First-principles data

the fcc Cu(111) / about 10 Å of melt-quenched Ti2ON / fcc Cu(111) junction, the lowest in energy of 3 small samples, listed from the bottom up, close-packed rows parallel, the two leads aligned by r2SCAN + Landauer transport (remark: this method missed its lab check on sharp joins of pure metals; a learned potential made the glass) => specific resistance of the spin-up channel 7.96 fΩ m², spin-resolved specific resistance (spin down) 8.21 fΩ m²
Co at the symmetric (11-24)[1-100] tilt GB in Ru (hcp), substituting for Ru, 1.55 solute atoms per nm² by PBEsol + Landauer transport (remark: the same calculation in r2SCAN missed its lab check on pure metals' clean boundaries; what a magnetic solute adds depends strongly on the functional; the functionals differ on the solute's moment; may not be converged; its magnetic state is unsure) => specific resistance of the spin-up channel 1.46 fΩ m², spin-resolved specific resistance (spin down) 1.46 fΩ m²
Co at the Σ13 (320)[001] symmetric tilt grain boundary in fcc Cu, substituting for Cu, 4.34 solute atoms per nm² by PBEsol + Landauer transport (remark: the same calculation in r2SCAN missed its lab check on pure metals' clean boundaries; the solute hardly binds there; the solute's site lies off the boundary plane; the functionals differ widely on the added resistance; what a magnetic solute adds depends strongly on the functional; may not be converged) => specific resistance of the spin-up channel 0.295 fΩ m², spin-resolved specific resistance (spin down) 2.19 fΩ m²
Mn at the Σ9 (221)[1-10] symmetric tilt grain boundary in fcc Ir, substituting for Ir, 4.51 solute atoms per nm² by LDA + Landauer transport (remark: the same calculation in r2SCAN missed its lab check on pure metals' clean boundaries; what a magnetic solute adds depends strongly on the functional; may not be converged) => specific resistance of the spin-up channel 1.22 fΩ m², spin-resolved specific resistance (spin down) 1.75 fΩ m²
cobalt incorporated on the ruthenium sublattice at the Σ5 (310) symmetric tilt grain boundary about [001] in CsCl-type RuAl, 3.55 solute atoms per nm² by PBEsol + Landauer transport (remark: the same calculation in r2SCAN missed its lab check on pure metals' clean boundaries; what a magnetic solute adds depends strongly on the functional; may not be converged) => specific resistance of the spin-up channel 4.23 fΩ m², spin-resolved specific resistance (spin down) 4.08 fΩ m²
Mn substituting for Al at the Σ3 (112)[1-10] symmetric tilt grain boundary in CsCl-type NiAl, 1.24 solute atoms per nm² by PBEsol + Landauer transport (remark: the same calculation in r2SCAN missed its lab check on pure metals' clean boundaries; what a magnetic solute adds depends strongly on the functional; may not be converged) => specific resistance of the spin-up channel 0.635 fΩ m², spin-resolved specific resistance (spin down) 0.782 fΩ m²
fcc Rh(111)/Rh(111) interface with 3.6 × 10¹⁴ F atoms/cm² between the two sides, listed from the bottom up, close-packed rows parallel, the two leads aligned by PBEsol + Landauer transport (remark: the same calculation in r2SCAN missed its lab check on sharp joins of pure metals; an idealized interface; its magnetic state is unsure) => specific resistance of the spin-up channel 0.338 fΩ m², spin-resolved specific resistance (spin down) 0.338 fΩ m²
symmetric tilt boundary on the (10-14) plane of hcp titanium, rotation axis [1-210] by LDA + Landauer transport (remark: the same calculation in r2SCAN missed its lab check; its magnetic state is unsure) => specific resistance of the spin-up channel 4.49 fΩ m², spin-resolved specific resistance (spin down) 4.49 fΩ m²
Co solute at the bcc W Σ7 (321)[-111] STGB, substituting for W, 2.66 solute atoms per nm² by r2SCAN + Landauer transport (remark: this method missed its lab check on pure metals' clean boundaries; the functionals differ widely on the added resistance; what a magnetic solute adds depends strongly on the functional; the functionals differ on the solute's moment; may not be converged) => specific resistance of the spin-up channel 2.73 fΩ m², spin-resolved specific resistance (spin down) 2.22 fΩ m²
the bcc Mo(110) / about 10 Å of melt-quenched Ti2ON / bcc Mo(110) junction, the lowest in energy of 3 small samples, listed from the bottom up, close-packed rows parallel by r2SCAN + Landauer transport (remark: this method missed its lab check on sharp joins of pure metals; a learned potential made the glass) => specific resistance of the spin-up channel 8.24 fΩ m², spin-resolved specific resistance (spin down) 8.54 fΩ m²
C54 TiSi2(001)/TiSi2(001) interface with 28.8 O atoms/nm², listed from the bottom up, close-packed rows parallel, with a the shortest axis and c the longest by LDA + Landauer transport (remark: the same calculation in r2SCAN missed its lab check on sharp joins of pure metals; an idealized interface; tunneling, so only an order of magnitude; its magnetic state is unsure; a lower structure may exist) => specific resistance of the spin-up channel 1390 fΩ m², spin-resolved specific resistance (spin down) 1390 fΩ m²
C40 VSi2(0001) / 7 atomic planes of N-terminated rock-salt TiN(111) / C40 VSi2(0001) junction, listed from the bottom up, matched at 3:7:3 surface cells, strained by up to 0.6%, each crystal's close-packed rows turned from the last one's by 18° then 18° by PBEsol + Landauer transport (remark: the same calculation in r2SCAN missed its lab check on sharp joins of pure metals; an idealized interface; its magnetic state is unsure; a lower structure may exist) => specific resistance of the spin-up channel 10.6 fΩ m², spin-resolved specific resistance (spin down) 10.6 fΩ m²
Mn substituting for Al at the Σ5 (310)[001] symmetric tilt grain boundary in L12 Al3Sc, 0.95 solute atoms per nm² by PBEsol + Landauer transport (remark: the same calculation in r2SCAN missed its lab check on pure metals' clean boundaries; what a magnetic solute adds depends strongly on the functional; may not be converged) => specific resistance of the spin-up channel 3.64 fΩ m², spin-resolved specific resistance (spin down) 3.74 fΩ m²
Σ13 (320) twin boundary in B20 CoSi by LDA + Landauer transport (remark: the same calculation in r2SCAN missed its lab check on pure metals' clean boundaries; sensitive to the cell, as the crystal has few channels; its magnetic state is unsure) => specific resistance of the spin-up channel 90.7 fΩ m², spin-resolved specific resistance (spin down) 90.7 fΩ m²